First-principles data

Formula, Case, Method, Remark, Result
α-cristobalite SiO₂(101) with 4.9 Q³ silanols/nm², "I atom (in a molecule with no bond to the surface; bonded to 5 F) of intact adsorbed IF5, coverage 0.61 per nm²", r2SCAN ΔSCF on r2SCAN+rVV10 geometries, not checked against measurements, "XPS chemical shift of I 3d5/2 vs. I bonded to 5 F in IF₅(g) -1.09 eV; I 3d5/2 initial-state shift vs. I bound to 5 F in IF₅(g) -0.25 eV; I 3d5/2 core-level shift minus its initial-state part, relative to I bonded to 5 F in gas-phase IF₅ -0.84 eV"
amorphous indium-zinc oxide (1:2 In:Zn), "In atom (bonded to 5 O; to 6 O without the defect; 2.65 Å from the defect) at an O vacancy with two H 4.3 Å away (charge 0; as two H on metals; the missing O was bonded to 4 In; the metals nearest to the vacant site are In at 2.2 Å, In at 2.7 Å, In at 2.7 Å, In at 2.9 Å and Zn at 3.0 Å)", r2SCAN, not checked against measurements; a learned potential made the glass; includes a lasting rearrangement of the glass; with the core hole its sign may differ, "initial-state In 1s core-level shift (CLS) from the mean In binding energy in the defect-free film -0.23 eV; ΔEB(In 1s, initial state) with respect to the same site in the defect-free cell 0.07 eV"